First-principles data

orthorhombic Mo-Re compound MoRe [Cmm2, orthorhombic] was studied in PET-OMAD-S (machine-learned potential), where its lowest zone-center optical phonon frequency (negative if imaginary) equals -28.30 cm^-1. tetragonal PbSb2Te4 [I-4m2, tetragonal] was studied in PET-OMat-S (machine-learned potential), where its lowest zone-center optical phonon frequency (negative if imaginary) equals -87.29 cm^-1. Within DFT-r2SCAN, ScAlN2 [Pna21] is found to have a lowest zone-center optical phonon frequency (negative if imaginary) of 164.0 cm^-1, an ε∞ (isotropic average) of 5.363 and an isotropically averaged refractive index n(λ → ∞) of 2.316. Within DFT-PBE, cubic Co2P (cobalt phosphide) [Fm-3m, cubic] is found to have a lowest zone-center optical phonon frequency (negative if imaginary) of 298.0 cm^-1. InGaAsSb [P3m1] (+4.5% shear strain between [0001] and [1-100]) was studied in CHGNet 0.3.0 (machine-learned potential), where its lowest zone-center optical phonon frequency (negative if imaginary) equals 25.39 cm^-1. Within GFN1-xTB (tight binding), rhombohedral Si7C3 [R3m, rhombohedral] (remark: doubtful: it relaxed to a cell whose proportions differ from the given one's by over 8%) is found to have a lowest zone-center optical phonon frequency (negative if imaginary) of 76.76 cm^-1. Measurements on unstrained GaS (P63/mmc) find a refractive index of 2.715 (at 633 nm). Measurements on unstrained GaS (hexagonal, P63/mmc) find an electronic permittivity of 6.7 (in the basal plane). β-GaS [P63/mmc] (+1.5% uniaxial strain along [1-100], other dimensions held) was studied in PBE+D3(BJ), where its lowest zone-center optical phonon frequency (negative if imaginary) equals 20.30 cm^-1, its ε∞ (isotropic average) equals 6.466 and its isotropically averaged refractive index n(λ → ∞) equals 2.543. orthorhombic ordered Sn0.25Ge0.25Si0.5O2 [Imm2, orthorhombic] was studied in SevenNet-l3i5 (machine-learned potential), where its lowest zone-center optical phonon frequency (negative if imaginary) equals -132.0 cm^-1. HfMoN2 [P-6m2] was studied in WC, where its lowest zone-center optical phonon frequency (negative if imaginary) equals 113.0 cm^-1. Within MACE-MPA-0 (machine-learned potential), monoclinic ordered Mg2Cd0.5Hg0.5As2 [Pm, monoclinic] is found to have a lowest zone-center optical phonon frequency (negative if imaginary) of 28.64 cm^-1. Within SevenNet-0 (machine-learned potential), cubic Ti-Nb-Ru compound TiNbRu2 [Fm-3m, cubic] (P = 15 GPa) is found to have a lowest zone-center optical phonon frequency (negative if imaginary) of 94.48 cm^-1. trigonal HgSiBi2 [P3m1, trigonal] was studied in MACE-MPA-0 (machine-learned potential), where its lowest zone-center optical phonon frequency (negative if imaginary) equals 23.36 cm^-1. Within PET-OMAD-S (machine-learned potential), trigonal GeSi3C3Sn [P3m1, trigonal] is found to have a lowest zone-center optical phonon frequency (negative if imaginary) of 63.82 cm^-1. A sheet of WMoS4 (+3.2% uniaxial strain along a shortest lattice vector, other dimensions held) was studied in GFN1-xTB (tight binding), where its lowest zone-center optical phonon frequency (negative if imaginary) equals 110.6 cm^-1. monoclinic Si [C2/m, monoclinic] (+1.2% strain applied along the [100] axis) was studied in PET-MAD-S 1.6 (machine-learned potential), where its lowest zone-center optical phonon frequency (negative if imaginary) equals 123.4 cm^-1. Within PET-MAD-S 1.6 (machine-learned potential), cubic WO3 is found to have a lowest zone-center optical phonon frequency (negative if imaginary) of -252.9 cm^-1.